Computed values

cubic O$_{3}$SrTi, Ti$_\text{Sr}^{×}$, supercell of 35 atoms | LDA (remark: doubtful: the moment doesn't fit the electron count, so bands are partly filled on this k-mesh) | total spin magnetic moment of the cell: 1.777 μ_B | largest atomic spin magnetic moment: 1.298 μ_B
O$_{6}$Pb$_{2}$TiZr (space group P4mm, #99), In$_\text{Pb}$ (site 2 of 2), 1 of 8 replaced | GGA-PBE (remark: doubtful) | total spin magnetic moment of the cell: 1 μ_B | largest atomic spin magnetic moment: 0.158 μ_B